{"compound": "a-In-Zn-O (cation ratio In:Zn = 1:5)", "system": "Zn atom (bonded to 4 O; 2.28 Å from the defect) at interstitial H (charge +1; as a hydroxyl; nearest metals Zn at 2.2 Å, Zn at 2.3 Å, Zn at 2.4 Å, Zn at 2.5 Å and Zn at 2.6 Å)", "method": "HSE06 on r²SCAN geometries", "remark": "such values missed their lab check; a learned potential made the glass", "⁶⁷Zn quadrupole coupling constant (C_Q) [MHz]": -16.5}